First-principles data

a parallel bilayer of ZrS2 on GaSe with its upper layer shifted 5/12 of the cell's long diagonal from AbbA AbC stacking (sites lettered from the bottom, anions in capitals, strained to a common lattice, AbbA BcA is at 1/3) was studied in r2SCAN+rVV10 (remark: not checked against measurements), where its energy relative to AbbA BcA stacking equals 9.16 meV per unit cell, its interlayer spacing between the facing atomic planes equals 3.212 Å and its electrostatic potential step (vacuum above minus below) equals -62.0 mV.
Within ωB97M-V//ωB97X-D3(BJ), the reaction MnCl(CO)5⁺(g) → MnCl(CO)4⁺(g) + CO(g) (remark: not checked against measurements; far from the other functionals; the double hybrid and the other functionals disagree; a ground state's spin is unsure) is found to have a dissociation energy at 0 K of 0.10 eV.
Within r2SCAN+rVV10, Lu-substituted wurtzite GaN (25% cation-site substitution) (relaxed lattice parameters and positions (zero stress), one Ga36Lu12N48 SQS, no configurational averaging) (remark: not checked against measurements) is found to have a longitudinal sound speed along c at open circuit of 6.19 km/s.
The reaction C2H3O2* + NH3 → AcOH + NH2* at a full inhibitor layer of acetic acid (bound by AcOH → C2H3O2* + ½ H2; 7.6 per nm²) on clean Ru(0001) (1.57 nm² periodic slab model) was studied in r2SCAN+rVV10, where its H-O distance at the transition state (a bond that the reaction forms) equals 1.19 Å, its N-H distance at the transition state (a bond that the reaction breaks) equals 1.32 Å, its O-Ru distance at the transition state (a bond that the reaction breaks, shorter of two) equals 2.10 Å, its O-Ru distance at the transition state (a bond that the reaction breaks, longer of two) equals 3.40 Å, its lower bound on the transition state's imaginary frequency equals 857 cm-1 and its zero-point correction to the transition-state energy (relative to the separated reactants) equals 0.00 eV.
a 3-atom Ag cluster on monolayer WS2 (unreacted with the surface) was studied in rev-vdW-DF2 (remark: the same calculation in r2SCAN+rVV10 missed its lab check), where its energy of the heaped or upright form less the flat-lying form equals -0.28 eV.
Within HSE06 on r2SCAN geometries, a Ga atom (neighbours O at 1.83, 1.85 and 1.88 Å; H at 1.60 Å; nearest metal Ga at 3.10 Å; 1.6 Å from the defect) at an O vacancy holding one H (charge 0; as H on metal; the missing O was bonded to 2 In and 2 Ga; nearest metals Ga at 1.9 Å, Ga at 2.1 Å, In at 2.2 Å, In at 2.6 Å and Ga at 3.4 Å) in non-crystalline In-Ga oxide of metal composition In:Ga = 2:1 (remark: a learned potential made the glass; it may ionize in a larger cell; this form is never the stable one in HSE06) is found to have a net s spin on the atom (in its PAW sphere) of 0.019 electrons, a net p spin on the atom (in its PAW sphere) of 0.024 electrons and a net d spin on the atom (in its PAW sphere) of 0.003 electrons.
Within r2SCAN, interstitial H near the interface of amorphous Al2O3 on amorphous InGa3Zn2O8 (0.6 Å into the amorphous Al2O3 from interface 1, bonded to 1 O at charge +1, bonded to 2 O at charge -1, Fermi level at the VBM of amorphous InGa3Zn2O8, against H2 molecules) (remark: one site in one model; not checked against measurements) is found to have a formation energy (charge +1) of -2.33 eV.
Zn on Re's site at the I2 stacking fault on (0001) in Re in P63/mmc was studied in PBEsol on r2SCAN geometries (remark: not checked against measurements; the reference site may not be converged), where its segregation energy (on the site nearest the fault plane, negative if bound) equals 0.138 eV and its segregation energy (on the lowest site near the fault, negative if bound) equals 0.015 eV.
gaseous Zn(OH)2 (name: dihydroxozinc) was studied in ωB97M-V//ωB97X-D3(BJ) (remark: not checked against measurements), where its vertical ionization energy equals 11.23 eV, its adiabatic ionization energy equals 10.88 eV, its adiabatic electron affinity equals 0.20 eV and its anion vertical detachment energy equals 1.37 eV.
gaseous SiS (name: silicon monosulfide) was studied in ωB97M-V//ωB97X-D3(BJ), where its vertical ionization energy equals 10.47 eV and its adiabatic ionization energy equals 10.20 eV.
An In atom (bonded to 6 O at 2.05 to 2.54 Å) in a-InGaZnO4 (cooling rate 270 K/ps) (undefected host, quenched structure no. 4) was studied in r2SCAN (remark: such values missed their lab check, which had only other elements; a learned potential made the glass), where its quadrupole coupling C_Q of ¹¹⁵In equals 131 MHz and its field-gradient asymmetry η equals 0.63.
gaseous [CuBr]2 (name: copper monobromide dimer) was studied in ωB97M-V//ωB97X-D3(BJ), where its change in the cation's energy on relaxing from the neutral's geometry equals -0.27 eV and its change in the anion's energy on relaxing from the neutral's geometry (the anion is rearranged) equals -0.93 eV.
Within r2SCAN, a Si interstitial (Si_i) in beta-Si3N4 (N↑ − N↓ equivalent to 1 μB at q = -3 and 0 μB at q = -4, higher-lying local minimum at q = -4) (remark: an unsure charge correction) is found to have a mass-weighted displacement ΔQ between the charge states (-3/-4) of 0.96 amu^½ Å and a largest displacement of an atom between the charge states (-3/-4) of 0.07 Å.
Within r2SCAN-D4//ωB97X-D3(BJ), the gas-phase dissociative ionization e⁻ + BH(PH3) → BH⁺ + PH3 + 2 e⁻ (remark: not checked against measurements) is found to have a thermochemical threshold energy at 0 K of 10.97 eV.
A Zn atom (bonded to 4 O at 1.91 to 2.15 Å) in amorphous In-Zn oxide (In:Zn = 2:1) (defect-free, quenched sample 1) was studied in HSE06 on r2SCAN geometries (remark: such values missed their lab check; a learned potential made the glass), where its quadrupole coupling C_Q of ⁶⁷Zn equals 25.7 MHz.
SiClF(ads) → SiF(ads) + Cl(ads) on Si-terminated RhSi(011) (MnP type, axes b < a < c) was studied in rev-vdW-DF2 (remark: this method missed its lab check), where its activation barrier from the adsorbed reactant equals 0.35 eV.